First-principles data

| Compound | Symmetry | Case | Functional | Remark | Conduction-band effective mass [m₀] | measured |
|---|---|---|---|---|---|---|
| SnPtS₄ | - | freestanding sheet, +3% uniaxial strain along the shortest lattice vector | PBEsol | - | 0.53 | - |
| CuPt-ordered In₀.₅Ga₀.₅P | - | under biaxial strain of +0.75% in the (0001) plane | PBE | - | 0.06 | In0.5Ga0.5P (partially ordered, R3m): electron mass 0.08 m_e (film, from linear shift of interface free-electron to acceptor line in GaAs/In0.5Ga0.5P heterostructure, magneto-photoluminescence) |
| AgGaSeS | I212121 | -1% biaxial strain in the (001) plane | PBEsol | - | 0.08 | - |
| Cs₂Ca₂Cl₃Br₃ | Pmm2, no. 25 | - | PBEsol | - | 0.35 | - |
| NaFeSn₂O₆ | C2/c, no. 15 | under biaxial strain of -0.8% in the (001) plane | PBEsol | not the ground state | 1.96 | - |
| InGa2Al2P5 | R3m | +1.5% biaxial strain in the (11-20) plane | PBEsol | - | 0.12 | - |
| GeSi₂O₆ | C2, no. 5 | under biaxial strain of +1% in the (001) plane | r2SCAN | - | 0.52 | - |
| CaSrSn₂O₆ | P4/mmm, no. 123 | - | LDA | - | 0.20 | - |
| CuMnO₂ | P1̄, no. 2 | - | TPSS | - | 0.88 | - |
| YSc₂In₂N₅ | Imm2, no. 44 | - | optB88-vdW | - | 0.29 | - |
| In₂GaAlO₆ | R3, no. 146 | - | PBEsol | - | 0.21 | - |
| Sn4S7Se | R3m | +1.5% uniaxial strain along [1-100], other dimensions held | PBE | - | 0.42 | - |
| wurtzite AlN | - | - | BLYP | - | 0.30 | - |
| SrZn2P2 | P-3m1 | +4.5% shear strain between [11-20] and [0001] | PBE | doubtful | 0.33 | - |
| BaSnTi₂O₆ | P4/mmm, no. 123 | - | PBEsol | doubtful | 0.61 | - |
| SnCO₄ | C2, no. 5 | - | LDA | - | 0.74 | - |
| high quartz (SiO₂) | - | +2% strain along [0001], no Poisson relaxation | PBEsol | - | 0.52 | SiO2 (amorphous): electron mass 0.5 m_e (film, tunnelling effective mass, thermally grown thin oxide, Fowler-Nordheim tunnelling) |
| Sc₂InGaSe₆ | R3, no. 146 | - | MS2 | - | 0.28 | - |
| CuAlW₂O₈ | C2/c, no. 15 | - | PBE | - | 1.50 | - |
| orthorhombic GeS | Pnma, no. 62 | under biaxial strain of -2.4% in the (100) plane | GLLB-SC | - | 0.26 | - |
| PbSrTiZrO₆ | F4̄3m, no. 216 | - | PBEsol | doubtful | 0.64 | - |
| LaYAl2O6 | P4/mmm | - | RPBE | - | 0.55 | - |
| TiSi₃O₈ | P3m1, no. 156 | biaxially strained by +4.5% in the (101̄0) plane, cell otherwise fixed | GLLB-SC | doubtful | 7.67 | - |
| HfSi₂O₆ | C222, no. 21 | - | AM05 | - | 0.59 | - |